Simulation summary

Within r²SCAN, the calcium scandium oxide Ca3Sc4O8 [P4332, cubic] is found to have a calculated density of 3.75 g/cm^3, a formation energy ΔEcp relative to the most competing phases of 83 meV per atom, a cohesive energy Ec of 6.37 eV atom⁻¹ and a D(EF) of 0.26 per eV per atom.

Ta7Ru5 intermetallic [P-3m1, trigonal] was studied in r²SCAN, where its calculated density equals 15.31 g/cm^3, its formation energy ΔEcp relative to the most competing phases equals 54 meV per atom, its cohesive energy Ec equals 7.60 eV atom⁻¹ and its D(EF) equals 0.76 per eV per atom.

the potassium indium selenide KInSe [Pmn21, orthorhombic] (gap: HSE06, wavelength: 589, thickness: 500) was studied in r²SCAN+rVV10 with independent particles and HSE06's gap, where absorption reaches 1 per μm (remark: by direct transitions alone, 0.08 eV above the indirect gap), where its absorption onset (α = 1 μm⁻¹) equals 1.71 eV.

Within HSE06, Ba3TaNb5Si4O26 [Cm, monoclinic] is found to have a computed smallest direct band-gap energy Eg,dir of 4.34 eV.

the chromium boride CrB2 [R-3m, rhombohedral] was studied in r²SCAN, where its formation energy per atom equals -0.34 eV atom⁻¹. Experimentally, CrB2 (P6/mmm) has a formation enthalpy of -130 kJ/mol (298 K).

Within r²SCAN+U, the magnesium nickel oxide MgNi2O4 [I41/amd, tetragonal] is found to have a cell volume per atom of 10.0 Å³/atom.

Cs(OF2)(PF6) [P-1, triclinic] was studied in BSE on r²SCAN, where its O K-edge linear dichroism equals 24.29 Mb and its Bethe-Salpeter exciton binding energy Eb of the first O 1s absorption peak equals 9.1 eV.

The (101) surface of niobium nickel germanide Nb4NiGe [I422, tetragonal] (spin polarisation off) was studied in r²SCAN, where its E_surf equals 2.49 J/m2.